First-principles data

Crystal, Symmetry, Method, Electronic permittivity, Ionic permittivity, Refractive index, Birefringence, Reflectance below the gap, Electronic polarisability [Å³ per formula unit]
TlClO3, R3m, DFT (r2SCAN), 3.23, 12.4, 1.80, 0.132, 0.081, 8.70